Computed values

According to r2SCAN+rVV10 with HSE06 band edges, tungsten(110) on top of corundum-structured alumina(01−12) has a Schottky barrier height for electrons of 3.86 eV. In the lab, W on Al2O3 shows a Schottky barrier for electrons of 3.9 eV (film, STM hot-electron injection). At the r2SCAN+rVV10 level, a C2/m arsenic telluride (001)/I4/mmm barium peroxide (001) stack shows a work of separation per unit area of 0.34 J m⁻², a closest atomic contact across the interface of 3.00 angstrom and an interface dipole of 0.34 eV. At the r2SCAN+rVV10 level, a Pnma Ca3AsN(110)/P-3m1 lanthanum oxide (0001) stack shows a work of separation per unit area of 0.83 J m⁻², a closest atomic contact across the interface of 2.27 angstrom and an interface dipole of -0.28 eV. At the r2SCAN+rVV10 level, P63/mmc Zr(10-10) on P42/mnm ZnSb2O6(101) (remark: this method failed a lab check: work of separation) shows a work of separation per unit area of 6.64 J m⁻². According to r2SCAN, the amorphous hafnium silicate–largely disordered CdHf interface, with 7 O/nm² at the interface (remark: a learned potential made the glass) has a work function of the separated electrode of 4.216 eV. At the r2SCAN+rVV10 level, a Cmcm scandium monosilicide (111)/P-3m1 zirconium disulfide (0001) stack (remark: this method failed a lab check: work of separation) shows a work of separation per unit area of 0.82 J m⁻². According to r2SCAN+rVV10, a R-3m PtCoO2(01-12)/F-43m titanium cobalt antimonide (110) stack (remark: this method failed a lab check: work of separation) has a work of separation per unit area of 2.46 J m⁻². At the r2SCAN+rVV10 with HSE06 band edges level, a film of Pm-3m NbIr3(100) on Fm-3m silver bromide (100) (remark: this method failed a lab check: a barrier's change between two metals on one substrate) shows a Schottky barrier height for electrons of 1.03 eV and a Schottky barrier height for holes of 0.91 eV. According to HSE06, B substituting for Si at the sevenfold-coordinated CoSi2(001)/Si(001) interface (1.69×10¹⁴ atoms/cm²) (remark: another sort of site lies lower; an idealized interface; the same calculation in r2SCAN failed its lab check) has a change in n-type Schottky barrier height (doped − undoped) of 0.29 eV. According to r2SCAN+rVV10, a Pm-3m TiIr3(100)/Cm InGa3N4(010) [wurtzite (11-20)] stack has a closest atomic contact across the interface of 1.91 angstrom and an interface dipole of 0.54 eV. At the r2SCAN level, Ru on Ge(001) shows an interfacial energy of 1.02 J m⁻². At the HSE06 level, a F-43m aluminum antimonide (100)/F-43m gallium antimonide (100) heterostructure, lattice match 2 (remark: this method missed its lab check) shows a conduction-band offset (AlSb minus GaSb) of 0.46 eV. Measurements on the interface of GaSb with AlSb find a conduction band offset of 0.487 eV (AlSb's edge is the higher, 300 K).